SiH3(NMe2) adsorbed on bare WC(0001), ending in W, adsorbed as the whole molecule, 1.14 per square nanometre; r²SCAN+rVV10; shortest bond from adsorbate Si to surface W: 2.54 Å; shortest bond from adsorbate N to surface W: 2.31 Å; shortest bond from adsorbate H to surface W: 1.83 Å; largest change in Si-H bond length on adsorption: 0.222 Å; largest change in Si-N bond length on adsorption: 0.108 Å; largest change in C-N bond length on adsorption: 0.025 Å